PET-MAD-S 1.6 (machine-learned potential) predicts that the (110) surface of orthorhombic Cu$_2$HgZn (Pmmm) (6.4 Å film) has a specific surface energy of 0.9 J/m2. r²SCAN predicts that the (11-20) surface of delafossite PdCoO2 (R-3m) (7.0 Å film) (remark: doubtful: it includes the strain energy of another functional's geometry) has a specific surface energy of 1.9 J/m2.